Calculations on the band of the antisymmetric Si-O stretch of O bonded to two Si (one mode per cell) at the reacting site after the step O-SiMe3* + SiH2Cl2 → O-SiH2Cl* + SiMe3Cl (earlier: SiMe3(NMe2) binds at O-H and loses NMe2 as HNMe2) on SiO2(101) (α-cristobalite, 4.9 single silanols/nm²) (in-plane cell area of 1.6 nm²) with r2SCAN+rVV10 (remark: not checked against measurements; the product may have lower forms) yield an infrared intensity (per cell, field normal to the surface) of 290 km/mol.